Calculated properties

Within HSE06, Au3Ag3Ga (10-11) (P6_3/m) (7.6 Å thick film) (remark: doubtful: it includes the strain energy of another functional's geometry) is found to have a surface formation energy of 1.04 J/m². Within HSE06, neutral Ni on the S site (Ni_S) (site 2 of 4) in Zr2NiS4 (Cm) (35-atom supercell, elemental reference states) is found to have a formation energy of 3.87 eV.